Computed values

single-layer CuInP2S6 with the CuInP2S6 structure (nonpolar phase at the polar phase's lattice constants, under +1% biaxial strain) was studied in LDA (remark: not checked against measurements), where its ΔE relative to the polar state equals 240.51 meV per 10-atom cell.